First-principles data

## tetragonal Ta2FePdSn2 (I-42d)
HSE results
calculated energy gap: 1.00 eV

## rhombohedral Co4ZnGe2 (R-3m)
r²SCAN results
mean Co Bader volume: 12.0 Å^3
mean Zn Bader volume: 9.9 Å^3
mean Ge Bader volume: 13.7 Å^3

## tetragonal Rh2PdPt3 (P4/mmm)
r²SCAN results
net magnetization: 0.00 μ_B/atom

## LiTl2CrF6 (Fm-3m)
r2SCAN+U results
shortest Cr–F distance: 1.93 Å
shortest Li–F distance: 2.17 Å
shortest Tl–F distance: 2.91 Å

## hexagonal Sc2(TeO3)3 (P6_3/m)
r²SCAN results
mean Sc Bader volume: 8.6 Å^3
mean Te Bader volume: 22.4 Å^3
mean O Bader volume: 16.7 Å^3

## cubic HfZrNiIr (F-43m)
r²SCAN results
shortest Hf–Ir distance: 2.80 Å
shortest Hf–Ni distance: 2.80 Å
shortest Zr–Ni distance: 2.80 Å

## trigonal CaScCu2Ga2 (P-3m1)
r²SCAN results
shortest Cu–Ga distance: 2.48 Å
shortest Sc–Cu distance: 2.82 Å
shortest Ca–Ga distance: 3.23 Å

## tetragonal EuRh2P2 (I4/mmm)
r²SCAN results
net magnetization: 0.00 μ_B/atom

## Ac2MgMnO6 (Fm-3m)
r2SCAN+U results
energy above the convex hull: 0.0 meV per atom
crystal density: 8.60 g/cm3
ΔEf with SOC: -3.202 eV per atom

## tetragonal Hf4AlSi (I422)
r²SCAN results
(ρλ)_max (worst transport axis): 22.0 ×10⁻¹⁶ Ω m²

## Hf12In3Bi (P4/mmm)
r²SCAN results
ε2^inter(0.5 eV): 80
ε2^inter(0.75 eV): 60
ε2^inter(1 eV): 53
ε2^inter(1.25 eV): 42
ε2^inter(1.5 eV): 31
ε2^inter(2 eV): 20

## orthorhombic NiS2 (Pnnm)
r²SCAN results
dNN(S–S): 2.07 Å
shortest Ni–S distance: 2.38 Å